Calculated properties

Task: estimate the r²SCAN+rVV10 result for the (010) surface plane of orthorhombic PrTe2Se (Cmcm) (outermost layer 2 Te, subsurface Pr).
Answer: cleavage energy 23.6 meV/Å² and tensile surface stress averaged over directions 0.0 N/m

Task: estimate the r²SCAN result for the (101) surface plane of tetragonal Zr8Pd3Zn intermetallic (P4/mmm) (outermost layer Zr, subsurface Pd, Zr, Zr, Pd, Zr, Zr and Zn and, on the other side, outermost layer Zr, subsurface Pd, Zr, Zr and Zn).
Answer: mean surface energy 1.98 J/m² and mean tensile surface stress averaged over directions 1.9 N/m

Q: What does r²SCAN give for the (20-1) surface plane of monoclinic La2O(CN2)2 (C2/c) (outermost layer La, subsurface N, from the bulk band edges)?
A: The ionization energy is 4.8 eV.

Task: estimate the r²SCAN result for a N monovacancy (V_N) in β-trisilicon tetranitride (P63/m).
Answer: transition level above valence band (+3/+1) -0.11 eV, transition level above valence band (+1/0) 2.21 eV, transition level above valence band (0/-1) 2.47 eV, transition level above valence band (-1/-2) 4.34 eV and transition level above valence band (-2/-3) 4.84 eV

Q: What does r²SCAN with HSE06 band edges give for a substitutional N impurity at the S site (N_S) in monoclinic Ca2P2S6 (P21/c) (site 4e at 0.08 0.19 0.93, in the growth that favours it most)?
A: The formation energy with Fermi level at valence band top (charge +1) is 1.80 eV, the formation energy with Fermi level at valence band top (charge 0) is 2.58 eV and the formation energy with Fermi level at valence band top (charge -1) is 3.72 eV.

Task: estimate the r²SCAN with HSE06 band edges result for Cl on S's site in alpha-YSF (P4/nmm).
Answer: transition level above valence band (+1/0) 2.26 eV and transition level below conduction band (+1/0) 0.02 eV

Task: estimate the r²SCAN+rVV10 with HSE06 band edges result for a substitutional As impurity at the Se site (As_Se) in rhombohedral NaSmSe2 (sodium samarium selenide) (R-3m) (remark: 4f levels left out).
Answer: transition level above valence band (0/-1) 1.05 eV and transition level below conduction band (0/-1) 1.49 eV

Task: estimate the r²SCAN result for the (0001) surface of VFe4AlSi2 (R-3m) (ending in Fe over Si).
Answer: work function 3.9 eV

Q: What does r²SCAN with HSE06 band edges give for a Ca monovacancy (V_Ca) in parawollastonite (monocalcium silicate) (P21/c) (site 4e at 0.03 0.12 0.25)?
A: The emission width at 300 K (electron capture at charge -1) is 0.84 eV.

Q: What does r²SCAN+rVV10 give for the (101) surface plane of tetragonal ordered GaSb0.75As0.25 (I-42m) (outermost layer half a layer of As, subsurface Ga, from the bulk band edges)?
A: The electron affinity is 4.2 eV.

Q: What does r²SCAN give for the (103) surface plane of tetragonal BiOSe (I4/mmm) (outermost layer half a layer of Bi, subsurface OSe)?
A: The outer atoms move out from slab middle (Bi) is -0.17 Å.

Q: What does r²SCAN give for the (010) surface plane of triclinic Yb2(C2O4)(HPO3)2·4H2O (P-1) (outermost layer H, subsurface O, O, H, H and P)?
A: The surface energy is 0.3 J/m2.

Q: What does r²SCAN+rVV10 with HSE06 band edges give for a substitutional Fe impurity at the Zn site (Fe_Zn) in cubic ordered ZnTe0.25Se0.75 (P-43m)?
A: The unpaired electrons (charge +1) is 5, the unpaired electrons (charge 0) is 4 and the unpaired electrons (charge -1) is 3.

Task: estimate the r²SCAN result for the (10-10) surface plane of trigonal ScMgPd2Ga2 intermetallic (P-3m1) (outermost layer ScMg, subsurface PdGa).
Answer: work function 3.3 eV

Task: estimate the r²SCAN+rVV10 with HSE06 band edges result for a Co substitutional on Nd in KNdS₂ (R-3m).
Answer: unpaired electrons outside 4f shells (charge +4) 4, unpaired electrons outside 4f shells (charge +2) 4, unpaired electrons outside 4f shells (charge +1) 1, unpaired electrons outside 4f shells (charge -1) 3 and unpaired electrons outside 4f shells (charge -2) 2

Task: estimate the r²SCAN+rVV10 with HSE06 band edges result for F on Se's site in Ga4SnSb2Se (I-42m) (remark: further charges may be stable).
Answer: transition level above valence band (+1/-1) 0.05 eV and transition level below conduction band (+1/-1) 0.62 eV